Calculated properties

transition-state theory on rev-vdW-DF2//r²SCAN+rVV10 gives the etch step (*Si)2(*SiH)Si(OH) + HF(g) → (*Si)2(*SiH)SiF + H2O(g) (HF replacing OH) on Si(100)-(2×1), with one OH and one H on each dimer, and every OH on the same side of the row (1.18 nm² cell) (remark: r2SCAN+rVV10 missed its lab check on barriers) a log10 r (r in s⁻¹ per free site) from the gas phase at 1 Torr, 250 °C of 0.7, a log10 r (r in s⁻¹ per free site) from the gas phase at 1 Torr, 600 °C of 1.2, a log10(k/s⁻¹) from the adsorbed state at 25 °C of -1.3, a log10(k/s⁻¹) from the adsorbed state at 250 °C of 4.4 and a log10(k/s⁻¹) from the adsorbed state at 600 °C of 7.4. DFT-PBEsol predicts that the band of the antisymmetric deformation of GeH3 bonded to Ge (2 modes per cell) at the reacting site after the step GeH4(g) → GeH3* + H* (at two bonded surface atoms (bare Ge and bare Ge)) on otherwise H-terminated Ge(110) (slab model with a cell area of 1.4 nm²) (remark: the product may have lower forms) has an intensity-weighted ⟨ν̃_harm⟩ of 830 1/cm. CCSD(T)//ωB97X-D3(BJ) predicts that the gas-phase dissociative ionization e⁻ + BMeEt → BMe⁺ + C2H5 + 2 e⁻ (remark: not checked against measurements) has a thermochemical threshold at 0 K of 11.78 eV. HSE06 on r²SCAN geometries gives 1/3[1-100](0001) slip in BeO (P63mc) (glide set) (remark: not checked against measurements) an unstable stacking-fault energy, relaxed only along the normal of 1725 mJ/m² and a generalised stacking fault energy at complete slip, with relaxation restricted to the normal direction of 86.4 mJ/m².